formula; symmetry; theory; result
Sr2Pt3; Immm; DFT-r2SCAN; "C44 26.3 GPa; C55 16.7 GPa; C66 53.3 GPa"
MgRu4Sn6; I-42m; DFT-r2SCAN; "C11 191 GPa; C12 88.7 GPa; C13 96.7 GPa; C33 153 GPa; C44 66.2 GPa; C66 38.8 GPa"
Tb3Cu4Ge4; Immm; DFT-r2SCAN; "C11 209 GPa; C12 72.9 GPa; C13 53.9 GPa; C22 186 GPa; C23 53.1 GPa; C33 216 GPa"
ZrSnF6; P2/c; r2SCAN+rVV10; "C44 18.5 GPa; C55 35.8 GPa; C66 30.6 GPa; C15 -3.0 GPa; C25 -0.4 GPa; C35 -13.2 GPa"
AgAlSe2; P4_2/m; r2SCAN+rVV10; "C11 23.0 GPa; C12 9.4 GPa; C13 6.7 GPa; C33 51.8 GPa; C44 3.2 GPa; C66 8.1 GPa"
Li2O2; Pnma; DFT-r2SCAN; "C44 22.8 GPa; C55 66.1 GPa; C66 22.9 GPa"
HfZr2Bi3; Cmcm; r2SCAN+rVV10; "C44 41.6 GPa; C55 75.0 GPa; C66 74.2 GPa"
Ca3Sc2Si3O12; Ia-3d; DFT-r2SCAN; "C11 274 GPa; C12 79.1 GPa; C44 72.1 GPa"